formula	symmetry	system	measured	functional	remark	result
tetragonal hafnium niobium nitride HfNb2N3	#139	constrained to the HfZr2N3 lattice	-	DFT (PBE)	-	resistivity times mean free path, ρλ (along c) 208.3 10⁻¹⁶ Ω m²
Na3H6NbO7	R3	on the lattice of Na3H6VO7	-	DFT (PBE)	-	mean distance to the nearest neighbour 1.459 Å; mean distance from the Nb site to its 4 nearest neighbours 1.864 Å
cubic BaSrHfTiO6	#216	-	-	SevenNet-l3i5 (machine-learned potential)	-	shear modulus (Hill average) 93.64 GPa; Young's modulus (Hill average) 235.6 GPa; elastic constant C11 296.2 GPa; elastic constant C12 95.33 GPa; elastic constant C44 89.37 GPa
GeSiO4	P-421m	-	-	CHGNet 0.3.0 (machine-learned potential)	-	volume 8.9 Å³ per atom
monoclinic hafnium vanadium tin sulfide HfVSn2S8	#12	-	-	DFT (PBEsol)	-	energy of formation -0.76 eV per atom
BaSrMnWO6	F-43m	-	-	HSEsol	-	net moment 0.50 μB per atom
tetragonal mercury gallium telluride HgGa2Te4	#82	-	-	DFT (PBE)	doubtful	mean electronic relative permittivity 11.62; long-wavelength refractive index (mean over directions) 3.409
PbSnO3	P4mm	-	PbSnO3 (phase not stated): density 8.1 g/cm³	rev-vdW-DF2	-	density 8.877 g/cm³; mean distance to the nearest neighbour 2.152 Å; lattice constant a 4.102 Å; lattice constant c 4.156 Å; mean distance from the Sn site to its first shell of neighbours 2.018 Å
trigonal titanium sulfide TiS2	#164	constrained to the HfS2 lattice	unstrained TiS2 (P-3m1): bulk modulus 45.9 GPa	DFT (LDA)	-	bulk modulus 16 GPa
trigonal AuAg2In intermetallic	#156	-	-	DFT (PBE)	-	lowest optical phonon at the zone centre (negative if imaginary) 41.50 cm⁻¹
Cu15Al4	P4/mmm	+3% biaxial strain in the (001) plane	-	EAM (force field)	-	energy relative to the unstrained cell 7.184 meV/atom; mean in-plane stress, positive in tension 3.024 GPa
Ti7NbC4	R3m	-2.4% biaxial strain in the (10-10) plane	-	PET-MAD-S 1.6 (machine-learned potential)	-	energy relative to the unstrained cell 13.34 meV/atom; mean in-plane stress, positive in tension -7.189 GPa
hexagonal niobium nitride NbN	#186	-	-	LDA (VWN)	-	density of states within about 0.2 eV of the Fermi level 0.301 states/eV per atom; mean Fermi velocity 3.190 10⁵ m/s
trigonal InGaPSb	#156	(0001) plane strained biaxially by +2.4%	-	r2SCANh	-	theoretical band gap 0.56 eV
monoclinic InBN2	#8	-	-	DFT (LDA)	doubtful: it includes the strain energy of another functional's geometry	energy of formation -0.42 eV per atom
rhombohedral Ge3Si3N8	#146	-	-	PET-OMAD-S (machine-learned potential)	without LO-TO splitting	top optical phonon 894 cm⁻¹
tetragonal PtBi4 intermetallic	#125	strained +5.4% in shear between [110] and [001]	-	PET-OMat-S (machine-learned potential)	-	energy relative to the unstrained cell 2.172 meV/atom; shear stress 0.466 GPa
orthorhombic AlB7N8	#35	uniaxial strain ∥ [001]: -3%	-	PET-OMat-S+D3(BJ) (machine-learned potential)	-	energy relative to the unstrained cell 18.31 meV/atom; uniaxial stress, positive in tension -20.96 GPa
trigonal Mo2SSe2Te	#156	P3m1-ordered, unlike-pair fraction 23%	-	DFT (LDA)	doubtful: it includes the strain energy of another functional's geometry	energy relative to the P3m1 order with 31% unlike pairs -7.552 meV/atom
perovskite LaTiO3	#62	(001) plane strained biaxially by +0.75%	-	DFT (PBEsol)	-	longest distance from O to its first shell of neighbours 2.005 Å; strain normal to the (001) plane -0.779 %
3R-MoS2	#160	under 2 GPa pressure	-	GW (G₀W₀@PBE)	-	theoretical smallest direct gap 2.333 eV
trigonal Ag2AuSn intermetallic	#156	constrained to the Ag2CuSn lattice	-	WC	doubtful	density of states within about 0.2 eV of the Fermi level 0.287 states/eV per atom
monoclinic SiGe	#8	(001) plane strained biaxially by +3%	Si0.5Ge0.5 (alloy, amorphous): optical gap 1.43 eV (film, hydrogenated a-Si,Ge:H, about 50 at.% Ge, magnetron sputtered, Tauc plot)	DFT (PBEsol)	-	theoretical band gap 0.00 eV
orthorhombic cesium sulfide Cs2S3	#36	-	-	DFT (PBE)	-	energy of formation -0.84 eV per atom